transition-state theory on optB88-vdW//r²SCAN+rVV10 gives the reaction [C4H10O3P]* + HfI4 → I* + [C4H10O3P]HfI3* at a full inhibitor layer of butylphosphonic acid (bound by BuPO3H2 → PC4H10O3* + ½ H2; 5.7 per nm²), less one molecule per cell, on clean (0001) facet of Ru (surface cell area 1.57 nm², p = 10 Pa) (remark: not checked against measurements; a chelated product may be lower; from a constrained structure, not a true saddle; includes a rearrangement of the surface; the reference layer relaxed to a lower form; the top may be a constrained point on the way into the layer; with estimated vibrations) a log10 of the net rate per site in s⁻¹ at 150 °C, ignoring competing reactions of -10.5, a log10 of the net rate per site in s⁻¹ at 250 °C, ignoring competing reactions of -8.6 and a log10 of the net rate per site in s⁻¹ at 350 °C, ignoring competing reactions of -7.4.
HSE06 gives an oxygen self-interstitial paired with a substitutional silicon impurity at the hafnium site (O_i–Si_Hf) in ferroelectric orthorhombic HfO2 (most stable configuration of each charge state) (remark: not checked against measurements) a relaxation volume for q = +1, EF at the VBM of 5.3 Å3 and a trace of the relaxation volume tensor for q = +1, EF at the CBM of 6.7 Å3.
r2SCAN predicts that a Si dangling bond with two C back-bonds and one N back-bond near the nitridated SiO2/4H-SiC(11-20) interface (0.6 Å into the 4H-SiC from interface 1, total charge 0, reaction: Si-H → bare Si + H in a nearby bond) (remark: one path at one site in one model; the bonds that change differ from those named; the same calculation in HSE06 missed its lab check) has a forward reaction barrier of 3.16 eV, a barrier height for the reverse reaction of 0.52 eV and a ΔE_rxn of 2.64 eV.
rev-vdW-DF2//r²SCAN+rVV10 gives S(ads) on amorphous Al2O3, OH coverage 7.2 groups/nm² (coverage 0.90 per nm², reacted: SOH (with OH from the surface, on Al)) (remark: not checked against measurements; one small patch, and a learned potential made the glass; the surface is metastable, as it has a lower form; other products may be lower) a reactive chemisorption energy, gas-phase reference (negative = exothermic) of -1.71 eV.
PBEsol gives interstitial O at the coincidence interface of C54 TiSi2(001) with Si-terminated 3C-SiC(111) (interfacial area of 0.59 nm² per solute, 3:7 surface-cell matching, rotated 10.7°, strains of 1.6% and 1% applied to SiC, a the shortest and c the longest lattice axis) (remark: the same calculation in r2SCAN missed its lab check; an idealized interface, with no sites tried inside the SiC) a Rice-Wang ΔW_sep per solute, solute retained on the cleaved TiSi2 surface (< 0 embrittling) of -1.21 eV.
transition-state theory on rev-vdW-DF2//r²SCAN+rVV10 gives bis(acetylacetonato)dicarbonylruthenium adsorbed on amorphous WO3 with 4.1 OH/nm² (model of the native oxide on W) (surface cell area 1.46 nm², p = 10 Pa) (remark: not checked against measurements; one patch of a glass that a learned potential made) a common logarithm of the fraction of sites occupied by the intact molecule at equilibrium at 250 °C, disregarding reactions of -7.0.
r2SCAN predicts that migration of the boron interstitial in orthorhombic NiSi [Pnma, no. 62] (path: the lowest for long-range travel along one line) (remark: not checked against measurements) has a migration energy of 0.94 eV.
harmonic transition-state theory on RPBE//rev-vdW-DF2 predicts that the surface reaction CH3C(O)CC(CH3)O_ads → CH3CCC(CH3)O_ads + O_ads on single-crystal Mo(110) has a log10(kf/s⁻¹) at 200 °C of 8.0, a log10(kf/s⁻¹) at 300 °C of 8.9, a log10(kf/s⁻¹) at 400 °C of 9.4 and a log10 of the reverse reaction rate per site in s⁻¹ at unit coverages and 300 °C of -5.8.
r²SCAN+rVV10 predicts that a free-standing (110) film of 16 cation layers cut from zinc blende (F-43m) GaN (indexed on a 4.5 × 4.5 × 4.5 Å cell, bare) (remark: not checked against measurements) has a tensile surface stress along the 3.18 Å in-plane lattice vector (compression negative) of -1.02 N/m, an in-plane surface stress normal to the 3.18 Å lattice vector (positive = tensile) of -0.20 N/m and an absolute in-plane shear surface stress parallel to the 3.18 Å cell edge of 0.00 N/m.
r2SCAN gives a substitutional gallium impurity at the indium site paired with a substitutional fluorine impurity at the oxygen site (Ga_In–F_O) in bixbyite In2O3 (charge +1, on the In site with 6 O at 2.13 to 2.23 Å, atom: Ga with 5 O at 1.90 to 2.09 Å, part of the defect) a QTAIM atomic charge of Ga in the ground state of 1.93 e.
LAK on r²SCAN geometries predicts that an In atom (neighbours O at 2.05, 2.08, 2.11, 2.20 and 2.25 Å; nearest metal Zn at 3.01 Å; 4.55 Å from the defect) at an O vacancy (charge +1; the missing O was bonded to 3 In and 1 Ga; nearest metals In at 1.8 Å, Ga at 2.0 Å, In at 2.5 Å, In at 2.6 Å and Zn at 3.2 Å) in amorphous InGaZnO4 of low density (5.53 g/cm³) (remark: a learned potential made the glass; this form is never the stable one in HSE06) has a Ns↑ − Ns↓ in the atom's PAW sphere of 0.001 electrons, an atomic p spin population (PAW sphere) of 0.000 electrons and an on-site d spin population (PAW sphere) of 0.000 electrons.
r²SCAN-D4/SMD//B3LYP-D4 with no outer waters gives the aqueous conversion of [Hf(OH)(H2O)7]³⁺ (dodecahedral, singlet) to [Hf(OH)(H2O)6]³⁺ (pentagonal bipyramidal, singlet) (stoichiometry completed with H₂O(l)) (remark: not checked against measurements) a standard Gibbs energy difference (products − reactants) at 25 °C of 8.0 kJ/mol.
optB88-vdW//rev-vdW-DF2 predicts that SiF adsorbed on Rh(111) (remark: the same calculation in rev-vdW-DF2 missed its lab check) has an energy of formation from HF(g), SiH4(g) and H2(g) of -3.08 eV.
RPBE//rev-vdW-DF2 predicts that Ni(CH3N(CH2)CH2CH2N(CH3)CH3)Cl2 on Al/Ni-terminated NiAl(110) (remark: the same calculation in rev-vdW-DF2 missed its lab check; some starts fell apart, so it may be short-lived) has a formation energy relative to Ni(s), CH4(g), NH3(g), HCl(g) and H2(g) of 7.43 eV.
transition-state theory on RPBE with r²SCAN+rVV10's prefactor gives a single Mo adatom on the Cu_0.75Si_0.25 top layer of Cu(111) (remark: not checked against measurements; functionals disagree on its spin; the added element's arrangement is assumed) a k_hop per path along the easiest direction (T = 25 °C) of 540 s⁻¹, a k_hop per path along the easiest direction (T = 100 °C) of 46000 s⁻¹, a k_hop per path along the easiest direction (T = 250 °C) of 7.3e+06 s⁻¹ and a k_hop per path along the easiest direction (T = 400 °C) of 1.2e+08 s⁻¹.
PBEsol predicts that the coincidence interface of Si-terminated CoSi2(111) with N-terminated WC-type TaN(0001) (7:12 surface unit cells, twist angle 10.9°, in-plane strain in TaN of -2.2% and -2.2%) (remark: not checked against measurements; an idealized interface; its electronic or magnetic state is unsure; a lower structure may exist; the clean interface may be only metastable) has a W_sep for cleavage within the CoSi2, interfacial CoSi2 layer left on the interface of 3.22 J/m².
r²SCAN+rVV10 gives a free-standing (010) film of 6 cation layers cut from monoclinic (P21/c) Hf0.5Zr0.5O2 (Hf and Zr in alternate planes, with 1 × (O added as a peroxide) on each face per 27 Å² cell) (remark: not checked against measurements) an average bond length in cation layer 1 from the surface (averaged over both surfaces) of 2.138 Å, an average bond length in cation layer 2 from the surface (averaged over both surfaces) of 2.141 Å and an average bond length in cation layer 3 from the surface (averaged over both surfaces) of 2.127 Å.
r2SCAN gives wurtzite Zn0.67Mg0.33O alloyed with Be at 16.7% of the cation sites (zero external stress, random alloy modelled by one Zn24Mg16Be8O48 SQS, no domain walls) (remark: not checked against measurements) a piezoelectric constant e33 of 1.37 C m⁻², a piezoelectric constant e31 of -0.61 C m⁻², a piezoelectric constant e15 of -0.42 C m⁻² and an e31,f of -1.31 C m⁻².
CCSD(T)//PBE0-D3(BJ) predicts that the gas-phase reaction RhCp(cod) + NH3 → Rh(NH2)(cod) + CpH (cod: 1,5-cyclooctadiene) (remark: not checked against measurements; the saddle lies below the separated products; the barrier from the reactants' complex may be much higher) has a Δ‡H (one step, 298 K, from separated reactants) of 160.4 kJ/mol.
DD-r²SCAN gives O on N's site in β-Si3N4 [P63/m] (in its lowest form at each charge) (remark: a doubtful state; not checked against measurements) a relaxation volume for q = -1, EF at the VBM of 1.7 Å3, a trace of the relaxation volume tensor for q = -1, EF at the CBM of -0.5 Å3, a strain derivative of the defect formation energy, dE_f/dε, for biaxial tension in the (001) plane, q = -1, EF at the VBM of -125 meV/%, a strain sensitivity of the defect formation energy under [100] uniaxial tensile stress, signed minimum over orientations (q = -1, Fermi level at VBM) of -81 meV/% and a formation energy change per unit tensile strain under [100] uniaxial stress, highest value over orientations, q = -1, EF at the valence band maximum of 30 meV/%.
PBE0-D3(BJ)//ωB97X-D3(BJ) predicts that the product complex (PC) for the ligand exchange NiCl2(g) + AlH3(g) → NiHCl(g) + AlH2Cl(g) (on the triplet surface) (remark: not checked against measurements) has an enthalpy relative to the separated reactants at 298 K of -186.3 kJ/mol.
DD-PBE0 on r²SCAN geometries gives an added Ir atom in a-Al2O3 (net charge +2, Fermi energy at midgap, cell average over ground-state sites) (remark: not checked against measurements; a learned potential made the glass; the glass settled further in some cells) a solution energy relative to a free Ir atom of -2.76 eV.
LDA gives wurtzite Al0.75Sc0.25N alloyed with B at 8.33% of the cation sites (film orientation (0001), biaxial strain +3%, one Al32Sc12B4N48 SQS, switching path: uniform, via layered hexagonal) a switched charge density along c divided by two (Ps) of 101.8 μC/cm2.
ωB97M-V/SMD//B3LYP-D4 gives the fourth transition state in the aqueous cleavage of the Ge-O bond of GeF3-OSiH3 (a cluster model of SiGe's oxide) by HF2⁻ (3 further explicit waters, etchant at 1 mol/L, associative path; at this point: Ge-O breaks) an IAO atomic charge at the Ge centre of 1.96 e and an IAO-derived partial atomic charge on the O being displaced of -0.90 e.
r²SCAN+rVV10//rev-vdW-DF2 predicts that scission of surface-bound CH3CH(CH3)NCCHNC(CH3)CH3 into surface-bound CH3CH(CH3)NCCHN and CH3CCH3 on the Co/Si termination of CoSi(100) (remark: the same calculation in rev-vdW-DF2 missed its lab check; the slab's lower magnetic state isn't used) has a reaction barrier measured from the adsorbed reactant of 1.50 eV and a transition-state energy relative to the gas-phase reactant of -2.57 eV.
ωB97M-V//ωB97X-D3(BJ) gives the dissociation of SeHI⁻ into SeI and H⁻ in the gas phase (remark: not checked against measurements) a ΔE of dissociation at 0 K of 4.09 eV.
transition-state theory on HSE06-D3(BJ)//r²SCAN+rVV10 gives the reaction O-H* + Si(nPr)Cl3 → O-Si(nPr)Cl2* + HCl (Si(nPr)Cl3 = trichloro(propyl)silane) on amorphous SiO2 with 4.1 OH per nm² (1.45 nm² cell, gas at 10 Pa) (remark: not checked against measurements; one patch of a glass that a learned potential made; the slab has a lower form) an Arrhenius desorption energy E_des of the gaseous product, T = 250 °C of 0.40 eV and a log10(k_des/s⁻¹) of the gaseous product at 250 °C of 11.2.
ωB97M(2)//PBE0-D3(BJ) gives the gas-phase reaction Mo(thd)3 + H2 → MoH(thd)2 + Hthd (thd: 2,2,6,6-tetramethyl-3,5-heptanedionato) (remark: not checked against measurements) an enthalpy of reaction at 298 K of 214.4 kJ/mol.
r2SCAN predicts that an In atom (neighbours O at 2.11, 2.12, 2.14, 2.26, 2.32 and 2.38 Å; H at 2.20 Å; nearest metal In at 3.24 Å; 2.2 Å from the defect) at interstitial H (charge 0; as H on metal; nearest metals In at 2.2 Å, In at 2.6 Å, Ga at 2.6 Å, In at 2.7 Å and In at 3.0 Å) in amorphous oxide with a metal composition of In:Ga:Zn = 4:1:1 (remark: a learned potential made the glass; the structure isn't a minimum in HSE06; this method's Ga and In couplings were 30 to 70% too small in two measured radicals; the isotropic part lacks core polarization; this form is never the stable one in HSE06) has a ¹¹⁵In hyperfine tensor average (Axx + Ayy + Azz)/3 of -374 MHz, an A_min(¹¹⁵In) (hyperfine principal value of smallest magnitude) of -357 MHz, a second-strongest principal hyperfine coupling to the indium-115 nucleus of -380 MHz and a principal value of A(¹¹⁵In) with the largest magnitude of -384 MHz.
harmonic transition-state theory on r²SCAN+rVV10//rev-vdW-DF2 predicts that the reaction Mo((CH3)3CN)* → Mo* + (CH3)3CN* on Si-terminated hexagonal MoSi2(10-11) (remark: the same calculation in rev-vdW-DF2 missed its lab check on barriers; the saddle has no imaginary mode on a rigid slab; the barrier may be too low, as DFT didn't follow the whole path) has a log10(kf/s⁻¹) at 200 °C of -0.4, a log10(kf/s⁻¹) at 300 °C of 1.9, a log10(kf/s⁻¹) at 400 °C of 3.5 and a log10 of the reverse reaction rate per site in s⁻¹ at unit coverages and 300 °C of 9.9.
HSE06 gives substitutional tin paired with substitutional nitrogen (Sn_Si–N_Si) in Si (charge 0, spin 1/2, about C3v symmetry, nucleus: Sn with 3 Si at 2.54 Å and 1 N at 2.84 Å, part of the defect and with the most spin) (remark: the isotropic part lacks core polarization) a ¹¹⁹Sn isotropic hyperfine parameter of -2341 MHz and a ¹¹⁹Sn dipolar hyperfine coupling T (A∥ = a_iso + 2T) of -306 MHz.
r2SCAN gives an O atom (bonded to 2 In and 1 Ga; 3.89 Å from the defect) at interstitial H (charge -1; as H on metal; nearest metals Zn at 1.8 Å, In at 1.9 Å, Zn at 2.5 Å, In at 2.7 Å and Ga at 3.3 Å) in amorphous oxide with a metal composition of In:Ga:Zn = 3:1:2 (remark: such values missed their lab check; a learned potential made the glass; usually not the lowest form at this charge; includes a lasting rearrangement of the glass) an oxygen-17 quadrupolar coupling C_Q of -4.78 MHz and an asymmetry parameter η of the electric field gradient tensor of 0.64.